{"compound": "monoclinic HfO₂", "system": "(Zr(Hf)–W(Hf)) defect complex, charge +1, spin 1/2, about C1 symmetry, nucleus: Hf with 7 O at 2.04 to 2.28 Å, 3.41 Å from the atom with the most spin", "method": "PBEsol on HSE06 geometries", "remark": "hardly checked against measurements for such a metal; the isotropic part lacks core polarization", "isotropic component of the ¹⁷⁷Hf hyperfine tensor [MHz]": 7.33, "¹⁷⁷Hf dipolar HFC A_dip (A∥ = A_iso + 2A_dip) [MHz]": 0.79}